Relaxed structures from a DFT study of these cases:
- an O vacancy with added OH near the interface of SiO2 on Si(001) (model 2)
- an O vacancy near the interface of SiO2 on Si(001) (model 2)

They can include metastable forms and reference structures, such as a clean host or a free molecule. Learned potentials proposed many of the starting structures, and made any amorphous part.

A periodic cell (H7O84Si167, charge -1), relaxed in r2SCAN:
258
Lattice="12.1738 0 0 0 12.1738 0 0.0833 -0.0539 29.9199" pbc="T T T"
H 12.116 8.188 0.042
Si 9.062 6.954 0.188
Si 7.024 10.755 0.531
O 7.848 7.942 0.64
Si 4.099 5.25 0.662
Si 0.933 0.417 0.805
O 8.597 5.581 0.91
O 3.85 6.802 1.045
H 3.522 1.236 1.104
Si 10.052 3.015 1.071
Si 11.158 7.761 1.076
O 2.04 11.427 1.127
Si 4.907 1.764 1.211
Si 0.016 4.1 1.209
Si 10.906 11.652 1.243
Si 7.313 8.846 1.924
O 2.978 9.106 1.869
Si 6.141 0.058 2.205
Si 8.727 4.598 2.217
Si 1.128 2.34 2.289
Si 4.731 3.762 2.363
Si 12.048 6.074 2.45
Si 3.532 7.657 2.403
Si 10.986 9.662 2.45
Si 2.506 10.57 2.442
Si 9.914 1.157 2.465
Si 6.734 4.281 3.524
Si 5.582 8.008 3.491
Si 7.925 0.669 3.624
Si 9.025 9.195 3.607
Si 4.345 11.502 3.605
Si 2.95 3.01 3.674
Si 1.788 6.683 3.694
Si 10.266 5.465 3.807
Si 0.628 10.23 3.815
Si 11.639 1.818 3.863
Si 6.124 6.136 4.884
Si 3.671 1.169 4.97
Si 7.304 2.485 4.98
Si 2.384 4.846 5.042
Si 9.633 7.357 5.032
Si 4.933 9.72 5.005
Si 8.486 11.001 5.007
Si 10.965 3.662 5.146
Si 0.041 12.113 5.121
Si 1.214 8.439 5.158
Si 5.483 1.837 6.342
Si 4.285 5.49 6.296
Si 1.887 0.568 6.413
Si 9.106 3.042 6.417
Si 7.851 6.713 6.394
Si 11.493 7.897 6.424
Si 3.096 9.102 6.393
Si 6.698 10.368 6.394
Si 10.327 11.549 6.398
Si 0.609 4.277 6.477
Si 6.091 0.019 7.733
Si 4.877 3.67 7.703
Si 3.672 7.281 7.735
Si 9.73 1.203 7.759
Si 1.242 2.405 7.764
Si 8.496 4.882 7.754
Si 12.135 6.098 7.808
Si 7.276 8.542 7.759
Si 10.931 9.738 7.775
Si 2.478 10.925 7.773
Si 7.912 0.591 9.112
Si 11.577 1.787 9.118
Si 3.063 3.052 9.101
Si 6.683 4.259 9.113
Si 10.312 5.473 9.147
Si 1.824 6.728 9.111
Si 5.46 7.925 9.118
Si 9.102 9.132 9.122
Si 0.613 10.34 9.113
Si 4.29 11.579 9.119
Si 2.433 4.886 10.443
Si 3.656 1.22 10.479
Si 7.274 2.401 10.462
Si 10.94 3.614 10.46
Si 6.093 6.108 10.462
Si 9.722 7.328 10.486
Si 1.215 8.543 10.506
Si 4.874 9.759 10.487
Si 8.529 10.958 10.497
Si 12.189 12.143 10.513
Si 9.108 2.969 11.802
Si 0.595 4.28 11.785
Si 4.263 5.502 11.797
Si 7.904 6.736 11.841
Si 6.704 10.361 11.848
Si 1.854 0.589 11.868
Si 5.463 1.805 11.864
Si 11.534 7.943 11.86
Si 3.041 9.202 11.854
Si 10.368 11.502 11.889
Si 1.233 2.469 13.132
Si 8.488 4.83 13.078
Si 12.117 6.084 13.15
Si 3.661 7.343 13.126
Si 9.715 1.154 13.207
Si 4.865 3.678 13.168
Si 7.375 8.592 13.236
Si 6.021 12.13 13.247
Si 2.42 10.963 13.329
Si 11.002 9.722 13.35
Si 1.769 6.844 14.397
Si 11.589 1.838 14.462
Si 3.038 3.099 14.514
Si 6.718 4.265 14.499
Si 10.249 5.415 14.462
Si 5.501 7.97 14.478
Si 7.866 0.504 14.567
Si 9.177 9.11 14.748
Si 4.253 11.519 14.734
Si 0.655 10.304 14.78
Si 2.444 5.059 15.687
Si 7.379 2.427 15.81
Si 10.943 3.62 15.837
Si 6.295 6.196 15.78
Si 3.648 1.317 15.938
Si 9.377 7.037 15.941
Si 12.175 0.14 15.953
Si 1.024 8.315 16.066
Si 4.838 9.573 16.091
Si 8.503 10.965 16.121
O 7.795 6.625 16.43
Si 0.477 4.738 16.998
Si 4.17 6.089 16.98
Si 10.127 0.245 17.164
Si 5.548 2.008 17.173
Si 9.301 2.509 17.184
Si 3.143 8.272 17.23
Si 1.748 1.042 17.296
Si 6.742 9.981 17.49
Si 11.022 6.415 17.613
O 5.283 3.367 18.028
H 2.124 0.002 18.287
O 6.023 0.904 18.27
Si 1.391 3.156 18.445
O 10.09 5.339 18.484
Si 4.249 4.462 18.628
O 8.866 2.942 18.723
O 11.415 7.564 18.721
H 9.253 5.685 18.816
O 10.419 10.018 18.817
O 3.005 8.574 18.863
O 2.849 3.705 18.962
Si 6.013 11.625 18.965
Si 7.31 8.451 19.318
Si 10.635 11.566 19.256
O 6.365 7.109 19.436
O 8.893 7.996 19.433
Si 10.424 8.562 19.491
O 4.528 11.393 19.589
O 0.508 2.942 19.787
O 12.155 11.788 19.818
O 4.886 4.972 20.033
O 7.052 11.633 20.209
Si 8.863 2.998 20.332
Si 2.984 8.361 20.461
O 9.663 11.92 20.514
Si 5.436 6.387 20.576
H 7.013 9.206 20.555
O 2.386 0.082 20.85
O 7.998 1.77 20.923
O 10.346 2.829 20.928
O 8.197 4.355 20.946
O 4.16 7.33 20.929
O 1.514 7.894 20.965
O 11.07 8.761 20.959
Si 3.692 11.294 20.961
Si 8.201 0.176 21.069
Si 0.8 -0.018 21.171
Si 11.925 2.769 21.184
O 3.255 9.766 21.202
Si 0.08 7.947 21.713
O 0.22 1.35 21.801
O 11.711 6.429 21.803
O 6.359 6.007 21.867
O 4.62 11.716 22.215
O 0.11 3.895 22.269
Si 7.319 4.756 22.263
O 0.655 11.005 22.274
H 8.087 11.955 22.473
O 6.482 3.452 22.745
Si 12.002 5.325 22.929
O 0.166 8.653 23.182
O 8.249 5.179 23.532
Si 12.233 10.231 23.539
O 1.146 5.807 23.712
Si 4.615 0.002 23.756
O 4.945 1.575 23.774
O 10.711 10.747 23.768
O 10.806 5.327 24.004
Si 6.089 2.65 24.091
O 3.153 11.894 24.391
Si 9.421 4.785 24.582
O 5.724 11.407 24.633
O 9.577 3.174 24.717
O 7.343 1.867 24.776
O 8.214 10.615 24.78
O 6.308 8.878 24.944
O 0.952 10.531 24.867
O 3.234 5.209 25.002
O 5.606 6.343 24.955
Si 9.732 11.092 25.008
O 5.489 3.729 25.126
O 9.659 0.534 25.209
Si 1.65 5.407 25.176
Si 6.73 10.384 25.348
Si 8.837 1.918 25.411
Si 4.736 5.091 25.504
Si 2.386 10.986 25.476
O 0.965 3.983 25.593
Si 6.036 7.6 25.875
O 3.294 9.706 25.874
O 9.17 5.457 26.04
O 1.291 6.62 26.195
O 10.325 10.188 26.208
O 2.911 2.474 26.537
O 7.367 7.253 26.722
O 0.45 1.56 26.805
Si 1.372 2.918 26.752
O 4.842 7.909 26.92
O 2.164 11.775 26.869
O 8.754 2.229 26.995
O 6.673 10.529 26.979
O 4.712 5.171 27.122
H 3.616 2.64 27.172
Si 8.266 6.023 27.257
Si 3.721 9.002 27.278
O 12.018 8.502 27.484
Si 1.092 7.432 27.584
Si 11.135 9.879 27.558
Si 0.91 0.238 27.659
O 7.292 4.815 27.75
O 12.022 11.209 27.843
O 2.421 8.302 27.933
O 5.417 2.921 28.075
O 1.135 3.698 28.131
Si 5.758 4.513 28.149
O 5.502 0.297 28.25
O 4.411 10.061 28.306
Si 5.83 10.869 28.351
O 9.28 0.158 28.474
Si 8.869 1.726 28.512
O 9.15 6.585 28.499
O 0.915 6.281 28.728
O 10.005 9.794 28.742
Si 5.857 1.676 29.033
O 1.278 0.753 29.154
O 7.452 1.826 29.277
Si 1.306 4.787 29.292
O 9.87 2.656 29.376
O 5.488 5.129 29.609
Si 9.39 11.101 29.567
O 2.879 4.719 29.739

A periodic cell (H7O84Si167, charge -1), relaxed in r2SCAN:
258
Lattice="12.1738 0 0 0 12.1738 0 0.0833 -0.0539 29.9199" pbc="T T T"
H 12.094 8.176 0.031
Si 9.055 6.955 0.208
Si 7.031 10.757 0.531
O 7.841 7.95 0.638
Si 4.085 5.243 0.655
Si 0.928 0.422 0.805
O 8.57 5.579 0.909
O 3.821 6.794 1.033
H 3.514 1.241 1.073
Si 10.051 3.021 1.071
Si 11.149 7.76 1.083
O 2.035 11.429 1.114
Si 4.9 1.763 1.2
Si 0.011 4.104 1.21
Si 10.907 11.654 1.239
O 2.969 9.105 1.85
Si 7.304 8.849 1.928
Si 6.134 0.06 2.2
Si 8.719 4.596 2.218
Si 1.125 2.342 2.284
Si 4.723 3.761 2.354
Si 3.52 7.657 2.392
Si 10.979 9.666 2.445
Si 2.5 10.569 2.43
Si 9.906 1.161 2.454
Si 12.043 6.075 2.451
Si 6.725 4.28 3.515
Si 5.571 8.007 3.477
Si 7.918 0.673 3.614
Si 9.016 9.199 3.602
Si 4.336 11.504 3.593
Si 2.946 3.008 3.666
Si 1.783 6.685 3.691
Si 10.254 5.47 3.8
Si 0.623 10.232 3.806
Si 11.628 1.823 3.855
Si 6.109 6.134 4.868
Si 3.662 1.167 4.955
Si 7.291 2.487 4.966
Si 2.378 4.845 5.032
Si 9.627 7.36 5.024
Si 4.918 9.717 4.987
Si 8.475 11.005 4.994
Si 10.948 3.667 5.138
Si 0.029 12.115 5.109
Si 1.2 8.441 5.15
Si 5.47 1.838 6.327
Si 4.273 5.491 6.288
Si 1.874 0.574 6.395
Si 9.09 3.044 6.407
Si 7.839 6.714 6.378
Si 11.482 7.9 6.42
Si 3.083 9.106 6.379
Si 6.682 10.37 6.375
Si 10.315 11.553 6.385
Si 0.596 4.28 6.464
Si 6.071 0.018 7.715
Si 9.717 1.207 7.745
Si 1.227 2.405 7.746
Si 4.857 3.666 7.695
Si 8.479 4.885 7.744
Si 3.657 7.282 7.721
Si 7.261 8.546 7.743
Si 2.454 10.93 7.748
Si 12.124 6.101 7.796
Si 10.915 9.744 7.762
Si 7.894 0.589 9.087
Si 11.563 1.793 9.099
Si 3.043 3.045 9.091
Si 6.66 4.259 9.102
Si 10.298 5.477 9.131
Si 1.813 6.734 9.098
Si 5.441 7.936 9.1
Si 9.087 9.141 9.109
Si 0.59 10.358 9.091
Si 4.262 11.586 9.093
Si 7.25 2.389 10.433
Si 10.921 3.616 10.442
Si 2.421 4.886 10.423
Si 6.066 6.114 10.439
Si 3.626 1.206 10.474
Si 9.705 7.334 10.468
Si 1.193 8.56 10.476
Si 4.844 9.773 10.456
Si 8.511 10.969 10.479
Si 12.168 12.153 10.501
Si 5.443 1.794 11.839
Si 9.087 2.955 11.765
Si 0.583 4.275 11.763
Si 4.244 5.5 11.781
Si 7.882 6.742 11.816
Si 11.519 7.971 11.828
Si 3.008 9.215 11.824
Si 6.663 10.393 11.809
Si 1.823 0.58 11.88
Si 10.344 11.54 11.87
Si 8.446 4.809 13.029
Si 1.219 2.473 13.127
Si 4.851 3.665 13.137
Si 12.095 6.099 13.094
Si 3.635 7.361 13.084
Si 9.695 1.18 13.219
Si 7.311 8.617 13.177
Si 10.959 9.744 13.309
Si 2.406 10.946 13.344
Si 6.001 12.139 13.251
Si 10.238 5.394 14.368
Si 1.774 6.766 14.359
Si 5.447 7.989 14.436
Si 11.569 1.89 14.471
Si 3.05 3.068 14.491
Si 6.685 4.253 14.475
Si 7.84 0.547 14.581
Si 9.099 9.216 14.661
Si 0.563 10.374 14.781
Si 4.244 11.513 14.754
Si 9.162 7.059 15.588
Si 2.474 5.007 15.686
Si 6.195 6.19 15.695
Si 7.368 2.465 15.837
Si 10.934 3.697 15.842
Si 3.648 1.312 15.949
Si 12.138 0.209 15.999
Si 1.195 8.365 15.995
Si 4.883 9.573 16.102
Si 8.483 11.022 16.135
O 7.714 6.668 16.299
Si 0.526 4.732 17.012
Si 4.182 6.045 16.979
O 10.147 6.96 17.025
Si 10.091 0.307 17.217
Si 5.547 1.988 17.189
Si 9.319 2.607 17.173
Si 1.758 1.072 17.322
Si 11.929 6.965 17.281
Si 3.252 8.236 17.285
Si 6.785 9.963 17.517
H 9.626 7.126 17.868
O 5.284 3.304 18.113
O 6.033 0.837 18.234
H 2.111 0.029 18.318
Si 1.435 3.183 18.505
O 9.105 3.337 18.66
Si 4.296 4.46 18.66
O 11.711 7.556 18.801
O 10.56 9.986 18.801
O 2.999 8.523 18.901
O 2.874 3.762 19.038
Si 6.003 11.591 18.989
O 9.123 7.864 19.225
Si 7.527 8.434 19.293
Si 10.645 11.556 19.264
O 6.5 7.18 19.531
Si 10.62 8.539 19.486
O 4.504 11.369 19.58
O 0.538 2.969 19.839
O 12.146 11.823 19.847
O 4.981 5.024 20.018
Si 8.94 3.09 20.25
O 6.985 11.627 20.282
O 8.018 1.798 20.512
Si 3.027 8.339 20.509
H 7.529 9.221 20.542
O 9.614 11.817 20.498
Si 5.532 6.416 20.612
O 2.389 0.076 20.857
O 10.363 2.756 20.929
Si 8.189 0.258 20.979
O 8.291 4.378 20.995
O 4.248 7.355 20.952
O 1.578 7.843 21.046
O 11.135 8.731 20.99
Si 3.694 11.291 20.971
Si 0.81 -0.025 21.198
Si 11.94 2.75 21.225
O 3.263 9.762 21.221
O 0.25 1.341 21.847
O 11.726 6.412 21.835
Si 0.136 7.915 21.779
O 6.415 5.989 21.909
O 4.625 11.723 22.213
O 0.078 3.877 22.317
Si 7.382 4.741 22.299
O 0.666 10.97 22.269
H 8.103 0.131 22.435
O 6.573 3.399 22.726
Si 12.012 5.314 22.975
O 0.192 8.641 23.231
O 8.278 5.172 23.582
Si 0.077 10.229 23.562
O 1.176 5.801 23.714
Si 4.633 0.005 23.759
O 4.98 1.574 23.765
O 10.729 10.745 23.766
Si 6.136 2.636 24.088
O 10.83 5.343 24.056
O 3.17 11.909 24.395
Si 9.452 4.775 24.632
O 5.739 11.397 24.622
O 9.612 3.163 24.729
O 7.377 1.85 24.784
O 8.229 10.633 24.756
O 5.626 6.352 24.937
O 6.343 8.876 24.937
O 0.973 10.555 24.875
O 3.267 5.199 24.982
Si 9.749 11.087 25.011
O 5.535 3.743 25.087
O 9.696 0.529 25.219
Si 1.687 5.402 25.181
Si 6.752 10.385 25.344
Si 8.87 1.908 25.427
Si 4.77 5.092 25.488
Si 2.41 11 25.488
O 0.995 3.978 25.581
Si 6.059 7.599 25.869
O 3.313 9.713 25.869
O 9.199 5.437 26.085
O 1.328 6.617 26.193
O 10.333 10.165 26.198
O 2.929 2.497 26.561
O 7.386 7.24 26.716
O 0.469 1.557 26.787
Si 1.382 2.92 26.757
O 4.859 7.911 26.905
O 2.188 11.784 26.88
O 8.771 2.228 27.002
O 6.696 10.53 26.971
O 4.741 5.169 27.102
H 3.622 2.639 27.216
Si 8.278 6.019 27.284
Si 3.742 9.006 27.273
O 12.038 8.501 27.47
Si 1.113 7.432 27.583
Si 11.147 9.873 27.555
Si 0.919 0.24 27.657
O 7.303 4.811 27.767
O 12.033 11.207 27.815
O 2.441 8.306 27.926
O 5.424 2.921 28.068
O 1.102 3.706 28.123
O 5.523 0.3 28.229
Si 5.765 4.511 28.153
O 4.434 10.064 28.294
Si 5.854 10.873 28.349
O 9.28 0.152 28.469
Si 8.879 1.722 28.521
O 9.157 6.595 28.515
O 0.927 6.284 28.723
O 10.017 9.794 28.734
Si 5.863 1.675 29.029
O 1.268 0.761 29.15
O 7.458 1.833 29.276
Si 1.299 4.786 29.291
O 9.884 2.653 29.372
O 5.478 5.136 29.602
Si 9.397 11.097 29.567
O 2.879 4.704 29.71

A periodic cell (H7O84Si167, net moment 1 μB), relaxed in r2SCAN:
258
Lattice="12.1738 0 0 0 12.1738 0 0.0833 -0.0539 29.9199" pbc="T T T"
H 12.111 8.185 0.04
Si 9.057 6.956 0.194
Si 7.02 10.756 0.526
O 7.842 7.945 0.643
Si 4.092 5.25 0.66
Si 0.93 0.416 0.797
O 8.588 5.586 0.918
O 3.842 6.802 1.045
H 3.52 1.236 1.105
Si 10.047 3.015 1.069
Si 11.153 7.762 1.076
O 2.036 11.428 1.127
Si 4.905 1.765 1.207
Si 0.011 4.101 1.204
Si 10.902 11.652 1.237
Si 7.305 8.85 1.923
O 2.971 9.106 1.873
Si 6.138 0.059 2.201
Si 8.721 4.596 2.217
Si 1.123 2.34 2.282
Si 4.725 3.762 2.36
Si 12.042 6.073 2.448
Si 3.525 7.655 2.402
Si 10.982 9.664 2.447
Si 2.501 10.571 2.441
Si 9.91 1.157 2.462
Si 6.727 4.279 3.522
Si 5.575 8.007 3.489
Si 7.92 0.669 3.621
Si 9.021 9.197 3.604
Si 4.341 11.503 3.601
Si 2.944 3.009 3.668
Si 1.781 6.682 3.692
Si 10.261 5.464 3.806
Si 0.622 10.231 3.813
Si 11.635 1.817 3.858
Si 6.118 6.135 4.881
Si 3.665 1.168 4.965
Si 7.297 2.484 4.978
Si 2.377 4.843 5.038
Si 9.626 7.358 5.028
Si 4.926 9.719 5.001
Si 8.48 11.001 5.004
Si 10.96 3.66 5.143
Si 0.035 12.113 5.118
Si 1.206 8.438 5.154
Si 5.475 1.836 6.338
Si 4.278 5.488 6.291
Si 1.882 0.567 6.409
Si 9.1 3.04 6.414
Si 7.845 6.712 6.39
Si 11.486 7.897 6.419
Si 3.088 9.102 6.388
Si 6.691 10.367 6.389
Si 10.321 11.55 6.394
Si 0.603 4.275 6.473
Si 6.083 0.017 7.727
Si 4.868 3.67 7.699
Si 8.49 4.882 7.749
Si 3.665 7.279 7.728
Si 9.723 1.202 7.757
Si 1.234 2.402 7.761
Si 12.128 6.098 7.801
Si 7.269 8.541 7.754
Si 10.924 9.738 7.771
Si 2.472 10.924 7.767
Si 7.903 0.588 9.106
Si 11.57 1.785 9.116
Si 3.052 3.051 9.098
Si 6.676 4.256 9.107
Si 10.307 5.471 9.141
Si 1.817 6.727 9.104
Si 5.452 7.924 9.111
Si 9.095 9.132 9.116
Si 0.606 10.343 9.107
Si 4.283 11.577 9.114
Si 2.422 4.887 10.439
Si 3.651 1.218 10.472
Si 7.263 2.397 10.453
Si 10.932 3.613 10.455
Si 6.089 6.109 10.452
Si 9.714 7.327 10.477
Si 1.21 8.544 10.496
Si 4.873 9.758 10.482
Si 8.52 10.955 10.493
Si 12.18 12.14 10.513
Si 9.098 2.959 11.789
Si 0.585 4.277 11.785
Si 4.26 5.495 11.786
Si 7.898 6.732 11.832
Si 11.529 7.949 11.848
Si 3.033 9.204 11.844
Si 6.699 10.357 11.85
Si 1.846 0.6 11.863
Si 5.454 1.802 11.859
Si 10.355 11.503 11.888
Si 1.226 2.474 13.139
Si 8.468 4.817 13.057
Si 12.084 6.086 13.137
Si 3.675 7.349 13.105
Si 9.702 1.154 13.204
Si 4.851 3.674 13.162
Si 7.377 8.585 13.234
Si 6.018 12.13 13.242
Si 10.975 9.711 13.346
Si 2.437 10.975 13.318
Si 10.221 5.397 14.445
Si 1.778 6.79 14.352
Si 11.576 1.843 14.457
Si 3.033 3.098 14.522
Si 6.705 4.251 14.486
Si 5.505 7.963 14.476
Si 7.859 0.501 14.566
Si 0.616 10.399 14.745
Si 4.256 11.531 14.742
Si 9.167 9.096 14.768
Si 2.438 5.055 15.711
Si 7.363 2.422 15.807
Si 10.924 3.618 15.829
Si 6.283 6.176 15.766
Si 9.348 6.987 15.94
Si 1.36 8.474 15.908
Si 12.161 0.185 15.988
Si 3.645 1.322 15.954
Si 4.901 9.593 16.083
Si 8.51 10.974 16.124
O 7.775 6.593 16.438
Si 0.46 4.721 17
Si 4.188 6.07 16.989
Si 10.107 0.267 17.18
Si 5.548 2.002 17.189
Si 9.276 2.521 17.181
Si 1.753 1.053 17.321
Si 3.287 8.28 17.29
Si 6.776 9.991 17.509
Si 10.96 6.345 17.659
O 5.289 3.361 18.046
H 2.122 0.001 18.3
O 6.021 0.892 18.278
Si 1.395 3.166 18.477
O 11.463 7.649 18.52
O 8.845 2.982 18.708
Si 4.268 4.461 18.651
O 10.14 5.357 18.69
O 10.426 10.054 18.794
O 3.044 8.586 18.89
O 2.855 3.728 18.968
H 9.299 5.689 19.024
Si 6.01 11.618 18.985
O 8.961 7.968 19.348
Si 7.375 8.439 19.308
Si 10.624 11.595 19.272
O 6.407 7.115 19.441
Si 10.479 8.576 19.406
O 4.52 11.373 19.589
O 0.53 2.971 19.825
O 12.147 11.822 19.812
O 4.911 4.99 20.04
O 7.038 11.62 20.234
Si 8.861 2.996 20.323
Si 3.018 8.361 20.496
O 9.647 11.908 20.531
Si 5.48 6.397 20.588
H 7.147 9.195 20.556
O 2.384 0.079 20.842
O 7.978 1.77 20.884
O 10.347 2.775 20.887
O 4.213 7.35 20.941
O 11.137 8.717 20.867
O 8.227 4.356 20.959
O 1.555 7.855 20.967
Si 3.693 11.299 20.972
Si 8.187 0.183 21.083
Si 0.801 -0.016 21.173
Si 11.916 2.76 21.204
O 3.257 9.771 21.231
Si 0.108 7.92 21.695
O 0.228 1.347 21.816
O 11.726 6.409 21.79
O 6.399 6.013 21.871
O 0.645 10.986 22.248
O 4.627 11.738 22.21
O 12.225 3.878 22.305
Si 7.344 4.752 22.279
H 8.077 11.993 22.494
O 6.494 3.451 22.74
Si 11.996 5.326 22.946
O 0.153 8.644 23.152
O 8.264 5.173 23.547
Si 12.229 10.221 23.526
O 1.158 5.796 23.703
Si 4.62 0.01 23.76
O 4.956 1.58 23.781
O 10.71 10.739 23.757
O 10.81 5.368 24.027
Si 6.104 2.654 24.094
O 3.155 11.893 24.381
Si 9.437 4.789 24.603
O 5.728 11.405 24.628
O 9.606 3.178 24.72
O 7.366 1.875 24.764
O 0.96 10.518 24.843
O 8.218 10.625 24.777
O 5.608 6.348 24.948
O 6.32 8.879 24.942
O 3.242 5.201 24.996
Si 9.738 11.093 25.003
O 5.507 3.736 25.125
O 9.678 0.537 25.198
Si 1.658 5.402 25.173
Si 6.735 10.386 25.347
Si 8.858 1.921 25.408
Si 4.744 5.093 25.502
Si 2.387 10.982 25.465
O 0.968 3.98 25.588
Si 6.04 7.601 25.873
O 3.297 9.704 25.865
O 9.175 5.45 26.06
O 1.295 6.618 26.186
O 10.333 10.188 26.2
O 2.909 2.469 26.538
Si 1.371 2.915 26.749
O 7.369 7.249 26.723
O 0.446 1.558 26.801
O 4.846 7.912 26.915
O 2.156 11.77 26.855
O 8.763 2.228 26.99
O 6.674 10.533 26.978
O 4.717 5.176 27.118
H 3.614 2.641 27.171
Si 8.264 6.022 27.268
Si 3.721 9.002 27.271
O 12.018 8.499 27.478
Si 1.093 7.43 27.576
Si 11.136 9.876 27.555
Si 0.908 0.235 27.652
O 7.293 4.813 27.761
O 12.021 11.206 27.844
O 2.421 8.301 27.924
O 5.411 2.924 28.074
O 1.131 3.696 28.128
O 5.495 0.298 28.246
Si 5.756 4.515 28.15
O 4.408 10.062 28.299
Si 5.825 10.871 28.346
O 9.278 0.156 28.47
Si 8.868 1.724 28.508
O 9.148 6.589 28.508
O 0.914 6.28 28.721
O 10.002 9.792 28.736
Si 5.853 1.678 29.027
O 1.28 0.749 29.148
O 7.449 1.825 29.269
Si 1.301 4.787 29.285
O 9.866 2.654 29.376
O 5.481 5.13 29.61
Si 9.387 11.098 29.56
O 2.872 4.716 29.739
